Simulation summary

compound, system, functional, remark, solute-induced increase in specific grain boundary resistance [fΩ m²], RA product [fΩ m²], mean probability of electron backscattering into the (3 -4 0) grain for incidence from that grain [%], mean probability of electron backscattering into the (2 -11 10) grain for incidence from that grain [%], Landauer conductance per unit cross-sectional area [×10¹⁵ S/m²]
interstitial C at the asymmetric 52.2° grain boundary (3 -4 0)/(2 -11 10) (Σ75) in bcc Mo, "site ranked 72 of 140 from the most stable by a learned potential, 0.67 solute atoms per nm²", LAK + Landauer transport, the same calculation in r2SCAN missed its lab check on pure metals' clean boundaries, 0.013, 1.01, 53.8, 53.1, 0.5287